Q: What does PBEsol on rescaled r²SCAN geometries give for interstitial O in NbAl3 (I4/mmm) (most stable site, O next to 5 Al and 1 Nb, O taken from O2 gas) (remark: not checked against measurements)?
A: The heat of solution without zero-point correction is -1.65 eV and the solution energy with zero-point vibrational energy (ZPVE) evaluated at the r2SCAN level is -1.64 eV.